Compound	System	Functional	Remark	Stable charge with the Fermi level at the VBM of amorphous ZrO2 [e]	Stable charge with the Fermi level at the CBM of amorphous ZrO2 [e]
O interstitial near the amorphous ZrO<sub>2</sub>/amorphous Al<sub>2</sub>O<sub>3</sub> interface	3.2 Å into the amorphous ZrO2 from interface 2, bonded to 2 O at charge +2, bonded to 3 Zr at charge -2	r²SCAN	one site in one model; shallow levels aren't counted; its depth differs with its charge	2	-2